Simulation summary

Task: estimate the HISS result for a (11-20)-oriented surface of ZnCd4SSe4 (R3m) (thickness t = 4.2 Å).
Answer: calculated smallest direct gap 3.256 eV

Task: estimate the r²SCAN result for a neutral missing palladium atom (site 1 of 4) in Cu3Pd7 (C2/m) (30-atom simulation cell, Pd-rich chemical potentials).
Answer: defect formation energy 1.27 eV

Task: estimate the SevenNet-l3i5 (machine-learned potential) result for Al4Ru5Nb (P4/mmm).
Answer: energy of formation -0.64 eV per atom

Task: estimate the r²SCAN result for Ga3PtNb2 (P6_3/mmc).
Answer: energy of formation -0.57 eV per atom

Task: estimate the MACE-MPA-0 (machine-learned potential) result for a (001)-oriented surface of MnNaSi2O6 pyroxene (thickness t = 10.4 Å).
Answer: surface energy 0.95 J/m²

Q: What does PBEsol give for NiV (Pmma)?
A: The volume is 11.5 Å³ per atom.

Q: What does HSE06 give for Bi substituting for Nb (site 1 of 2) in Nb2GeO6 (Cc) (25% Bi)?
A: The lattice constant a is 17.03 Å, the lattice constant b is 4.906 Å, the lattice constant c is 5.602 Å, the mean distance from the doped site to its 6 nearest neighbours is 2.085 Å and the change in volume per atom is 2.483 %.

Task: estimate the PBEsol result for a neutral missing barium atom in barium boride (BaB6) (Pm-3m) (56-atom simulation cell, Ba-rich chemical potentials).
Answer: defect formation energy 5.93 eV

Q: What does r²SCAN give for InBa2O3Cl (P4/nmm)?
A: The volume is 19.3 Å³ per atom.

Task: estimate the OFR2 result for neutral gallium on the yttrium site in GaY3O (Pm-3m) (40-atom simulation cell, with respect to the elemental phases) (remark: doubtful: it includes the strain energy of another functional's geometry).
Answer: defect formation energy 1.32 eV

Task: estimate the HSE12 result for a (10-10)-oriented surface of Cu2Ti (P6_3/mmc) (thickness t = 12.5 Å).
Answer: calculated band gap 0.00 eV

Task: estimate the HSE06 result for a neutral boron interstitial in Ti5Se8 (C2/m) (26-atom supercell).
Answer: density of states within about 0.4 eV of the Fermi level 0.371 states/eV per atom

Task: estimate the r²SCAN result for a neutral missing carbon atom (site 2 of 2) in Ge2C (P2_1) (24-atom supercell) (remark: doubtful: the result may have an error that comes from the set-up or the analysis).
Answer: mean outward shift of the defect site's first shell of neighbours -0.092 Å

Task: estimate the AM05 result for a neutral missing arsenic atom (next to 4 Ga) in Ga3InP2As2 (Pmm2) (32-atom simulation cell, with respect to the elemental phases) (remark: doubtful: it includes the strain energy of another functional's geometry).
Answer: defect formation energy 3.25 eV

Q: What does LDA (VWN) give for tin substituting for silicon in Mo2LaSi2C (P4/mmm) (substituted fraction x = 1/8)?
A: The density of states within about 0.4 eV of the Fermi level is 0.550 states/eV per atom.

Task: estimate the r²SCAN result for Nb4TaSi3 (I4/mcm).
Answer: volume 16.0 Å³ per atom

Task: estimate the r²SCAN result for a sheet of Nb3Se2 (I4/mmm) (1-layer).
Answer: work function 4.00 eV

Q: What does r²SCAN give for CuNbSe3 (R-3)?
A: The density of states within about 0.4 eV of the Fermi level is 0.392 states/eV per atom.

Q: What does optB88-vdW give for Sc6Te3S2 (C2)?
A: The density of states within about 0.4 eV of the Fermi level is 0.683 states/eV per atom.

Task: estimate the LDA result for the (101) surface of Y5Ru4Ni (P4/mmm) (9.9 Å film) (remark: doubtful: it includes the strain energy of another functional's geometry).
Answer: surface energy 2.25 J/m²

Q: What does MACE-MPA-0 (machine-learned potential) give for a neutral Nb vacancy (next to 6 Se) in NbMoSSe3 (Pmm2) (24-atom cell, from the pure elements) (remark: doubtful: it includes the strain energy of another functional's geometry)?
A: The defect formation energy is 4.26 eV.

Q: What does PBEsol give for a (110)-oriented surface of ZnCuIr2 (P4mm) (thickness t = 5.7 Å)?
A: The density of states within about 0.2 eV of the Fermi level is 0.911 states/eV per atom.

Task: estimate the PBEsol result for mercury substituting for gallium in AlGaPt2Zr2 (P-6m2) (substituted fraction x = 1/6).
Answer: density of states within about 0.4 eV of the Fermi level 0.573 states/eV per atom

Task: estimate the r²SCAN result for the (110) surface of CdHgTe2 (I-42d) (13.8 Å film).
Answer: calculated band gap 1.02 eV

Q: What does HSE03 give for a (110)-oriented surface of IrSc2Mg (P4/mmm) (thickness t = 13.2 Å) (remark: doubtful: it includes the strain energy of another functional's geometry)?
A: The surface energy is 1.12 J/m².

Q: What does SevenNet-0 (machine-learned potential) give for PbSrSe2 (R-3m)?
A: The bulk modulus is 41 GPa.

Q: What does TM give for a (11-20)-oriented surface of La2SbSe (R-3m) (thickness t = 8.9 Å) (remark: doubtful: it includes the strain energy of another functional's geometry)?
A: The surface energy is 1.05 J/m².

Q: What does HISS+SOC give for a sheet of AuBi2F12 (P-1) (1 layer)?
A: The work function is 10.52 eV.

Q: What does GW (G₀W₀@r2SCAN) give for Cd5S3Se2 (C2)?
A: The calculated widest gap near the Fermi level is 1.525 eV and the calculated gap between filled and empty levels is 1.525 eV.

Q: What does BEEF-vdW give for GaCu2Mn (Fm-3m)?
A: The net moment is 0.88 μB per atom.

Task: estimate the PET-OMAD-S (machine-learned potential) result for germanium substituting for antimony (site 2 of 4) in Al2GaPSb2 (P1) (substituted fraction x = 1/8).
Answer: substitution energy 0.60 eV

Q: What does r2SCAN+rVV10 give for NiRuTi2Sb2 (I-42d)?
A: The mean electron mass is 0.98 electron masses.